Calculations on Ta3Be2 in P4/mbm (r2SCAN structure) with r2SCAN+SOC + Boltzmann transport with a constant mean free path (remark: the same calculation in r2SCAN missed its lab check) yield an apparent carrier concentration from the magnitude of the mean Hall coefficient at 295 K of 4.32 ×10²² cm⁻³ and a ratio of Hall mobility to mean free path (in nm) at 295 K of 1.49 cm²/Vs.
With r2SCAN on r2SCAN+rVV10 geometries, we obtain for an O atom (bonded to H and C; donating an H bond to N) of intact adsorbed EtCOOH on bare TiN(100) surface (areal coverage of 0.86 per square nanometer) (remark: at best metastable, as a reacted form is lower; the hole is probably overscreened in this small cell) a Bader charge on O in the core-hole state, including the charge of the hole of -0.78 e and a number of electrons gained by the adsorbate on core-hole formation from Bader analysis, which overestimates the charge transfer of 0.69.
Calculations on imidazole adsorbed on amorphous HfO2 with 6.7 OH/nm² (1.19 nm² supercell, gas pressure 10 Pa) with transition-state theory on HSE06-D3(BJ)//r2SCAN+rVV10 (remark: not checked against measurements; one patch of a glass that a learned potential made) yield a log10(equilibrium coverage) of the molecularly adsorbed species at 250 °C, as a fraction of sites and with reactions neglected of -0.1.
With HSE06 (partly with r2SCAN force constants) + T-matrix and Boltzmann transport, we obtain for carbon in an interstitial position in magnesium oxide in Fm-3m, #225 (neutral defect with 2 unpaired electrons) (remark: the same calculation in r2SCAN missed its lab check; leaves out scattering by the defect's spin or reorientation) a defect concentration for a 10% reduction in lattice thermal conductivity at room temperature of 2.5e+19 per cm³ and a defect concentration for a 50% reduction in lattice thermal conductivity at room temperature of 3.6e+20 per cm³.
With transition-state theory on HSE06-D3(BJ)//r2SCAN+rVV10, we obtain for the reaction Ge (second layer) + Si (top layer) → Ge (top layer) + Si (second layer) (direct exchange between the top two layers; the two bonded atoms swap places directly, with no adatom or vacancy to help) on clean silicon (001) surface with a 2×1 reconstruction (2.36 nm² surface cell) (remark: not checked against measurements; a bare dimer is flat rather than buckled in some state) a log₁₀ of the first-order rate constant for barrier crossing at 400 °C, in s⁻¹ of 0.6, a log₁₀ of the first-order rate constant for barrier crossing at 600 °C, in s⁻¹ of 3.6, a log₁₀ of the first-order rate constant for barrier crossing at 800 °C, in s⁻¹ of 5.4 and a log₁₀ of the first-order rate constant for barrier crossing at 1000 °C, in s⁻¹ of 6.6.
With transition-state theory on r2SCAN+rVV10, we obtain for the reaction MoCl5 → MoCl4* + Cl* at a full inhibitor layer of pyridine (bound by pyridine → C5H4N* + ½ H2; 4.7 per nm²) on pristine Cu(111) (1.48 nm² supercell, gas pressure 10 Pa) (remark: not checked against measurements; each molecule is taken to wait as the bound ion; from a constrained structure, not a true saddle; the adsorbed precursor is ionized, so this holds only at about one per cell; the inhibitors move aside, over an unknown barrier; the top may be a constrained point on the way into the layer; with estimated vibrations) an Arrhenius activation energy for reaction from the adsorbed state (400 °C) of 1.07 eV, a log10 of the attempt frequency for reaction from the adsorbed state in s⁻¹ at 400 °C of 12.4, a log k (base 10, k in s⁻¹) for the surface reaction from the adsorbed state at 400 °C of 4.4 and a log10 of the gross forward rate per site in s⁻¹ at 400 °C, not corrected for the reverse reaction of 3.9.
Calculations on NH2 adsorbed on the α-cristobalite SiO2 (101) surface (4.9 single silanols nm⁻²) (intact molecule, surface coverage 0.61 nm^-2) with HSE06-D3//r2SCAN+rVV10 (remark: the same calculation in r2SCAN+rVV10 missed its lab check) yield an adsorption energy, negative when adsorption is favourable of -0.59 eV.
Calculations on a Zr atom (in Cl3Zr; bonded to 3 Cl, and to 4 N of the surface) of the adsorbed product of the step N-H* + ZrCl4 → N-ZrCl3* + HCl on β-Si3N4(0001) (6.0 NH2/nm², 6.0 NH/nm²) (areal coverage of 0.67 per square nanometer) with r2SCAN ΔSCF on r2SCAN+rVV10 geometries (remark: not checked against measurements; the product may have lower forms; less sure, as electrons probably drifted into a level that the hole pulls down; less sure for a transition metal in a compound) yield a Zr 3d5/2 core-level shift with respect to Zr bound to 4 Cl atoms in gaseous ZrCl4 of -3.94 eV and a screening contribution to the Zr 3d5/2 binding energy shift with respect to Zr bound to 4 Cl atoms in gaseous ZrCl4 of -1.49 eV.
With RPBE ΔSCF on r2SCAN+rVV10 geometries, we obtain for a C atom (bonded to 3 H and C; C-C 1.53 Å; one of 2 alike) of gaseous (di-sec-butylamino)silane (SiH3(NsBu2)) (molecule in isolation) a C 1s XPS binding energy on the vacuum scale with single-line experimental calibration of 290.06 eV and a C 1s core-level shift with respect to C bound to 4 H atoms in gaseous CH4 of -0.78 eV.
With HISS + one-dimensional multiphonon theory with HSE06 coupling, we obtain for Co on Hf's site in HfZrO4 in Pc (net spin 4 μB at charge +1 and 5 μB at charge 0, in a metastable form at charge +1) (remark: the same atoms are lower as another defect; may be a broken-symmetry spin state; the carrier changes its orbital on the way; the host also self-traps holes; from an extrapolated curve; near or past the s-wave limit, so it only shows fast capture; such values missed their lab check badly, and real capture can be far faster) a direct multiphonon-emission cross section for valence-band hole capture at room temperature, q = 0 of 1.6e-14 cm².
With r2SCAN+rVV10, we obtain for a wurtzite GaN (0001) slab model (space group P63mc, 6 cation layers, no substrate) (3 each of Cl⁻ and H⁺ adsorbed on the positive and negative surfaces, respectively, per 2×2 cell of 35 Å²) (remark: not checked against measurements; sensitive to the arrangement of H) an E_vac at the face with positive polarisation charge referenced to E_vac at the face with negative polarisation charge of 3.70 eV.
With r2SCAN with HSE06 band edges, we obtain for W on Pb's site in Pb2ZrTiO6 in R3m (on the 3a site with 9 O neighbours at a mean 2.77 Å) (remark: a charge may not be stable; such peaks were too low in GaN) a free-to-bound emission peak (radiative hole capture, initial q = +3) of 1.29 eV.
With ωB97M-V/C-PCM//B3LYP-D4, we obtain for attack by H2O2, with retention of its O–O bond, that ruptures the Y–O bond of an YCl2(H2O)-OY(OH)2(H2O) cluster representing Y2O3 in aqueous medium (3 additional explicit water molecules, 1 M etchant, pathway in which the metal first binds the incoming group) (remark: this method missed its lab check; the change with temperature is unreliable; the metal has fewer neighbors than in many solids, so may react far more easily than its film; the metal may hold too few waters; ωB97M-V's barriers on metals are below measured ones; forms with a further bridge, which can be much lower, were left out) a lg(k/s⁻¹) per bond from Eyring theory at 80 °C and c(etchant) = 1 mol/L of 4.4.
With r2SCAN + Boltzmann transport with a constant mean free path, we obtain for LiZnGe in P-6m2 (r2SCAN structure) (remark: not checked against measurements) a relative resistivity change in a transverse magnetic field (orbital effect, averaged over three axes, B times mean free path of 100 T nm) of 1.3 %, a relative resistivity change in a transverse magnetic field (orbital effect, averaged over three axes, B times mean free path of 1000 T nm) of 39 %, an orbital Δρ/ρ (B ∥ I, three-axis average, Bℓ = 100 T nm) of 0.28 % and an orbital Δρ/ρ (B ∥ I, three-axis average, Bℓ = 1000 T nm) of 7.5 %.
Calculations on the aqueous oxidation of the Si-H bond of Si(SiH3)(NH2)(OH)-H (a cluster model of silicon with nitrogen) by H2O2 (1 M etchant, +3 explicit H2O, multi-step oxidation) with ωB97M-V/SMD//B3LYP-D4 (remark: this method missed its lab check; probably overstates the barrier, as another protonated group would leave first; probably too high, as this functional overestimates saddles with a long O-O bond) yield a gas-phase electronic term ΔE‡_gas of the Gibbs energy of activation at 25 °C of 89.2 kJ/mol, an implicit-solvent correction to the activation free energy at 25 °C of 7.9 kJ/mol, a ΔZPVE term in ΔG‡ (25 °C) of -7.8 kJ/mol, a thermal enthalpy contribution to ΔG‡ at 25 °C of -0.5 kJ/mol and an entropic contribution (−TΔS‡) to the Gibbs free energy of activation at 25 °C of 1.3 kJ/mol.
Calculations on an interstitial O2 molecule in amorphous In-Ga-Zn oxide (In:Ga:Zn = 3:1:2) (averaged over sites adjacent to voids, EF at the CBM, relative to O2 gas) with HISS (remark: a learned potential made the glass; not checked against measurements, and a related check on crystals missed; without dispersion) yield a ΔEf (charge 0) of 1.25 eV, a ΔEf (charge -1) of 0.14 eV and a ΔEf (charge -2) of -0.63 eV.
With HSE06 on r2SCAN geometries, we obtain for an O atom (bonded to 1 In, 1 Ga and 2 Zn at 1.90 to 2.17 Å) in amorphous InGaZnO4 of low density (4.75 g/cm³) (defect-free, quenched sample 1) (remark: such values missed their lab check; a learned potential made the glass) an oxygen-17 quadrupolar coupling C_Q of 2.32 MHz.
With harmonic transition-state theory on RPBE//rev-vdW-DF2, we obtain for the reaction MoO2(C2H4)I* → MoO2I* + C2H4* on Mo(110) a log10 of the forward rate coefficient in s⁻¹ at 200 °C of 6.7, a log10 of the forward rate coefficient in s⁻¹ at 300 °C of 7.8 and a log10 of the forward rate coefficient in s⁻¹ at 400 °C of 8.6.
Calculations on the first transition state in the aqueous cleavage of the Ge-Ge bond of Ge(OH)2-Ge on an edge of a ten-atom cage cut from germanium and capped with H, as on a (100) face (a cluster model of germanium) by HF (3 further explicit waters, etchant at 1 mol/L, associative path; at this point: Ge-F forms and 2 H transfers) with B3LYP-D4/C-PCM yield a germanium–germanium separation along the bond to the leaving group of 2.462 Å, an imag. freq. (abs. value) of 643 1/cm, a forming Ge–F bond distance of 2.203 Å and an angle between the forming bond and the leaving-group bond of 84 deg.
With r2SCAN-D4//PBE0-D3(BJ), we obtain for the gas-phase reaction ZnF → Zn + F a BDE at 298 K of 307.2 kJ/mol.
Calculations on the reaction SiH3* + H* → SiH2* + H2(g) (elimination from an adsorbed fragment; the group's H leaves with the other site's H) at two bonded surface atoms (Si-SiH3 and Si-H) on otherwise H-covered Si(110) (1.25 nm² cell) with r2SCAN+rVV10 (remark: the path's product lies well above the lowest) yield a difference in zero-point energy between the separated products and the reactant state (products minus reactant) of -0.15 eV.
With LDA on r2SCAN+rVV10 geometries, we obtain for a ferroelectric o-phase (Pca21) Hf0.5Zr0.5O2 (001) layer between two grounded W (110) contacts (8 cation planes thick, ordered alloy, bcc W strained to fit the film, abrupt single-domain model, polarization counted from cubic fluorite, with 1/6 O added for each outermost cation at its top interface, at the bottom electrode) (remark: the same calculation in r2SCAN+rVV10 missed its lab check; includes any change in the interface's bonding) an n-type Schottky barrier for P away from the electrode relative to P toward it of -0.24 eV.
With r2SCAN with HSE06 band edges, we obtain for B on Ca's site in CaF2 in Fm-3m (in the growth that favours it most, with chemical potentials relative to the elements of 0 eV for B and -4.27 eV for Ca) (remark: a lower state may be missing; the defect may not keep this charge in a larger cell; an unsure finite-size correction; not checked against measurements) a formation energy in the -5 charge state with the Fermi level at the valence band maximum of 47.84 eV.
With r2SCAN-D4/SMD//B3LYP-D4 with no outer waters and a literature proton hydration energy, we obtain for [Cr(HO2)2(H2O)4]⁺(aq) = [Cr(HO2)2(OH)(H2O)3](aq) + H⁺(aq) (ligand, in any protonation state: peroxide) (remark: the same calculation in ωB97M-V/SMD missed its lab check; the method's mean absolute error on like measurements is 4.0 log units) an acid ionization constant (pK_a) at 25 °C of 4.4.
Calculations on a lithium atom occupying a tantalum lattice site in tantalum carbide in Fm-3m, #225 with RPBE on r2SCAN geometries (remark: not checked against measurements; may not be converged with the cell's size) yield a solution energy of Li relative to bulk Li and bulk Ta of 1.37 eV.
Calculations on the gas-phase dissociative ionization e⁻ + Zr(MeCp)Me(OMe) → ZrMe(OMe) + MeCp⁺ + 2 e⁻ with B2GP-PLYP-D3(BJ)//ωB97X-D3(BJ) (remark: not checked against measurements; a ground state's spin is unsure) yield a minimum energy thermochemically required for the reaction at 0 K of 12.70 eV.
Calculations on an O atom (bonded to 4 Zn; 2.96 Å from the defect) at interstitial H (charge -1; as a hydroxyl; nearest metals Zn at 2.4 Å, Zn at 2.4 Å, Zn at 2.6 Å, Zn at 2.8 Å and Zn at 2.9 Å) in amorphous InZnO_x (In/Zn = 1/5) with r2SCAN meta-GGA (remark: not checked against measurements; a learned potential made the glass; it may ionize in a larger cell; metals trap two of the electrons, and in HSE06 such forms are almost never as stable as charge +1; includes a lasting rearrangement of the glass; without the cell's charged background, about 0.2 eV higher per unit of positive charge; with the core hole its sign may differ) yield a ΔEB(O 1s, initial state) with respect to the pristine-film O average of -0.10 eV and an O 1s BE shift (initial state only, same atom, defective minus pristine) of 0.09 eV.
Calculations on the gas-phase reaction SiH3Me → SiHMe + H2 with transition-state theory on ωB97M-V//PBE0-D3(BJ) (remark: not checked against measurements) yield a log10[k∞(200 °C)/s⁻¹] of -14.1, a log10[k∞(300 °C)/s⁻¹] of -9.2 and a log10[k∞(400 °C)/s⁻¹] of -5.7.
Calculations on a C atom (in C3H9Si; bonded to 3 H and Si; one of 3 alike) of the adsorbed product of the step O-H* + SiMe3Cl → O-SiMe3* + HCl on hydroxylated α-Al2O3(0001), with 15.3 bridging OH per nm² (coverage 0.73 per nm²) with r2SCAN+rVV10 (remark: the product may have lower forms) yield a carbon–hydrogen bond length of 1.09 Å, a carbon–silicon bond length of 1.88 Å and a vertical offset Δz from the highest non-H atom of the pre-adsorption surface of 2.6 Å.
With ωB97X-D3(BJ), we obtain for gaseous SeF3⁻ (singlet, anion of: selenium trifluoride) a shortest center-to-ligand Se-F distance of 1.771 Å, a maximum centre-to-ligand Se–F distance of 1.919 Å, a minimum bond angle θ(F–Se–F) of 86 deg and a largest angle subtended at Se by two F atoms of 172 deg.
With r2SCAN meta-GGA, we obtain for W at the (11-24)[1-100] symmetric tilt grain boundary in hcp Ru (substituting on the most open Ru site, one solute atom per 0.65 nm²) (remark: this method missed its lab check) a segregation energy relative to a substitutional site in bulk Ru (negative = favorable segregation) of -0.03 eV.
With r2SCAN meta-GGA, we obtain for substitutional N at the O site in amorphous Ga2O3 (on a threefold O site with Ga neighbors at 1.84, 1.84 and 1.91 Å in the pristine host, Fermi energy at the conduction band edge, with respect to ½N2 and ½O2) (remark: a learned potential made the glass; not checked against measurements, and a related check on crystals missed; one site in one model; may include the glass's own relaxation) a ΔEf (charge +1) of 6.41 eV and a ΔEf (charge -1) of 2.98 eV.